* ordered Ga₀.₇₅Al₀.₁₂₅In₀.₁₂₅As₀.₈₇₅Sb₀.₁₂₅ (Cm, no. 8), under uniaxial strain of -1.5% in the [001] direction, other dimensions fixed: LAK conduction-band effective mass 0.10 m_e
* Li₃BiTe₄ (I4/mmm, no. 139): GGA-PBEsol cell volume per atom 26.2 Å^3/atom
* Al4B2N2As3P (P1): WC cell volume per atom 14.9 Å^3/atom
* Pb₄MnSe₂Te₃ (I4mm, no. 107), -1.2% isotropic strain within the (001) plane: WC (remark: not the ground state) net magnetization 0.50 μB/atom
* HgTl2PbBr4 (C2/m), -1% biaxial strain in the (100) plane: MVS harmonic mean of the directional hole effective masses 0.458 m_e
* Sr2UMnO6 (Fm-3m): SevenNet-l3i5 (machine-learned potential) cell volume per atom 14.8 Å^3/atom
* ordered AuAl₀.₅Ga₀.₅Se₂ (I222, no. 23): r2SCAN+D3(BJ) cell volume per atom 24.0 Å^3/atom
* Ta₂MoSi₂ (P4/mbm, no. 127): PET-OMat-S (machine-learned potential) G_VRH 113.5 GPa, E_Hill 288.1 GPa, C11 355.0 GPa, C12 139.3 GPa, C13 152.9 GPa, C33 280.6 GPa